Calculated properties

* tetragonal PtCoMn2Fe4 [P4/mmm, No. 123]: optB88-vdW (remark: doubtful: it includes the strain energy of another functional's geometry) energy of mixing ΔE_mix (reference states: Fe4Co3Pt and Fe4Mn3Pt, both in space group P4/mmm) 18.76 meV/atom